Computed values

Crystal; Symmetry; Case; Theory; Remark; Result; expt.
B1 NdS; -; -; GGA-PBE; without LO-TO splitting; highest optical phonon frequency at Γ 241 cm-1; -
Ga3PAs2; Imm2; -; GFN1-xTB (tight binding); -; θ_D from elastic constants 304.8 K; -
magnetite (Fe3O4); Fd-3m; at 4 GPa; GGA-PBE; -; magnetic moment 0.57 μB per atom; Fe3O4 (inverse spinel, Fd-3m) at ambient pressure: saturation moment per atom = 0.586 μB (low temperature)
Al2PAs; Ima2; -; revPBE; -; directional harmonic mean hole mass ⟨1/m_h*⟩⁻¹ 0.309 mₑ; -
rock-salt CrC; -; -; GGA-PBEsol; -; density of states N(E) averaged over approximately E_F ± 0.4 eV 1.043 states/eV per atom; -
GeSi3C4; Pmm2; -2% biaxial strain in the (001) plane; r2SCAN+rVV10; -; "longest C–neighbour distance in the first coordination sphere 1.672 angstrom; ε_zz (z normal to the (001) plane) -0.038 %"; -
ThPdSn; F-43m; -; GGA-PBEsol; doubtful; directional harmonic mean hole mass ⟨1/m_h*⟩⁻¹ 0.287 mₑ; -
low cristobalite (SiO2); -; -; r2SCAN+rVV10; doubtful: it includes the strain energy of another functional's geometry; formation enthalpy -3.06 eV/atom; formation enthalpy = -3.142 eV/atom (α-cristobalite, 298 K)